r²SCAN gives a Zn atom (neighbours O at 2.05, 2.06, 2.07, 2.08 and 2.17 Å; nearest metal Ga at 2.82 Å; 3.05 Å from the defect) at an O vacancy with one H 3.6 Å away (charge 0; as H on metal; the missing O was bonded to 1 In, 2 Ga and 1 Zn; the metals nearest to the vacant site are Ga at 1.8 Å, Zn at 2.7 Å, Ga at 3.0 Å, Ga at 3.4 Å and Ga at 3.7 Å) in amorphous InGaZnO4 of low density (4.75 g/cm³) (remark: a learned potential made the glass; this form is never the stable one in HSE06) a s-channel spin population in the atom's projector augmented-wave sphere of 0.002 electrons, an on-site p spin magnetisation within the PAW radius of 0.001 electrons and a d component of the site-projected spin magnetisation (PAW sphere) of 0.002 electrons.